First-principles data

Task: estimate the DFT (PBEsol) result for AgScSi2 in P4/nmm, #129.
Answer: density of states N(E) averaged over approximately E_F ± 0.2 eV 0.454 states/eV per atom, Voigt–Reuss–Hill shear modulus 54.65 GPa, Hill Young's modulus E_H 139.0 GPa, stiffness matrix element C11 166.0 GPa, stiffness matrix element C12 99.84 GPa and stiffness matrix element C13 60.57 GPa

Q: What does GW (G0W0 from HSE06) give for HgLi2GeS2Se2 in Fmm2, #42?
A: The theoretical band gap is 2.73 eV.